r²SCAN+rVV10 gives a-Si₀.₆₂Mg₀.₁₇Y₀.₁₁B₀.₁O₁.₂₅N₀.₃₁ (remark: a learned potential made the glass) a longitudinal sound velocity vl of 6.45 km s⁻¹ and a transverse sound velocity vt of 3.64 km s⁻¹.